Simulation summary

SrSnN2 (I-42d)
functional: PBE0
ΔHf: -0.34 eV atom⁻¹

Ca2TiGeO6 (R-3)
functional: hybrid DFT (HSE06)
theoretical smallest direct gap: 4.91 eV
ρ_calc: 4.60 g cm⁻³
E_hull (compound itself excluded from the hull): 40 meV atom⁻¹